First-principles data

According to r2SCAN+rVV10, a-SiAlOxNy (Si:Al = 70:30, O:N = 65:35) (remark: a learned potential made the glass) has a density of 2.816 g/cm³, a Young's modulus of 147 GPa, a mean coordination of the cations of 4.07, a mean bond length of 1.722 Å and a formation energy of -2.27 eV/atom.

At the DFT (r2SCAN) level, amorphous Co0.73Fe0.15B0.12 alloy (remark: a learned potential made the glass) shows a density of 8.353 g/cm³, a mean coordination of 12.2, a mean bond length of 2.463 Å and a formation energy of 0.0582 eV/atom.

According to a learned potential, a-Ga0.15Ge0.21S0.64 has a density of 2.938 g/cm³, a number density of 38.27 atoms/nm³ and a mean coordination of 2.814.

According to r2SCAN+rVV10, amorphous Ga51Si29W20 oxide (remark: a learned potential made the glass) has a density of 4.281 g/cm³, a Young's modulus of 51.2 GPa, a mean coordination of the cations of 4.38, a mean bond length of 1.801 Å and a formation energy of -2.29 eV/atom.

At the r2SCAN+rVV10 level, a-Bi0.5Ti0.43Nb0.07O1.785 (remark: a learned potential made the glass) shows a density of 6.729 g/cm³, a Young's modulus of 78.6 GPa, a mean coordination of the cations of 5.59, a mean bond length of 2.135 Å and a formation energy of -2.40 eV/atom.

At the r2SCAN+rVV10 level, a-Ge0.14Si0.2Se0.5S0.16 (remark: a learned potential made the glass) shows a density of 3.246 g/cm³, a Young's modulus of 14.7 GPa, a mean coordination of 2.66, a mean bond length of 2.291 Å and a formation energy of -0.366 eV/atom.

According to r2SCAN+rVV10, a-La0.39Zr0.32Ti0.18Hf0.11O1.805 (remark: a learned potential made the glass) has a density of 5.980 g/cm³, a Young's modulus of 101 GPa, a mean coordination of the cations of 6.55, a mean bond length of 2.259 Å and a formation energy of -3.67 eV/atom.

According to r2SCAN+rVV10, amorphous B34Y30Si19Al17 oxynitride with 5% N (remark: a learned potential made the glass) has a density of 3.519 g/cm³, a Young's modulus of 92.6 GPa, a mean coordination of the cations of 4.60, a mean bond length of 1.913 Å and a formation energy of -3.07 eV/atom.

At the DFT (r2SCAN) level, amorphous Co60Al19B14Si7 (remark: a learned potential made the glass) shows a density of 6.853 g/cm³, a mean coordination of 12.1, a mean bond length of 2.463 Å and a formation energy of -0.127 eV/atom.

At the r2SCAN+rVV10 level, a-HfLaOxNy (Hf:La = 62:38, O:N = 50:50) (remark: a learned potential made the glass) shows a density of 8.333 g/cm³, a Young's modulus of 115 GPa, a mean coordination of the cations of 5.82, a mean bond length of 2.282 Å and a formation energy of -2.68 eV/atom.

According to a learned potential, a-Si0.535Al0.405Ti0.06O1.797 has a density of 2.430 g/cm³, a number density of 71.10 atoms/nm³ and a mean coordination of the cations of 4.146.

At the DFT (r2SCAN) level, amorphous Fe0.45Co0.28Zr0.12B0.15 alloy (remark: a learned potential made the glass) shows a density of 7.568 g/cm³, a mean coordination of 12.2, a mean bond length of 2.563 Å and a formation energy of -0.0365 eV/atom.

According to r2SCAN+rVV10, amorphous Ge40Sb15Sn15S30 (remark: a learned potential made the glass) has a density of 4.888 g/cm³, a Young's modulus of 43.0 GPa, a mean coordination of 3.27, a mean bond length of 2.564 Å and a formation energy of -0.0739 eV/atom.

According to r2SCAN+rVV10, a-La0.5Hf0.4Bi0.1O1.7 (remark: a learned potential made the glass) has a density of 7.664 g/cm³, a Young's modulus of 96.8 GPa, a mean coordination of the cations of 6.35, a mean bond length of 2.323 Å and a formation energy of -3.52 eV/atom.

According to r2SCAN+rVV10, a-SiBOxNy (Si:B = 83:17, O:N = 40:60) (remark: a learned potential made the glass) has a density of 2.693 g/cm³, a Young's modulus of 169 GPa, a mean coordination of the cations of 3.82, a mean bond length of 1.670 Å and a formation energy of -1.67 eV/atom.

At the r2SCAN+rVV10 level, a-As0.17Sb0.5Se0.33 (remark: a learned potential made the glass) shows a density of 5.605 g/cm³, a Young's modulus of 28.1 GPa, a mean coordination of 2.80, a mean bond length of 2.709 Å and a formation energy of -0.0391 eV/atom.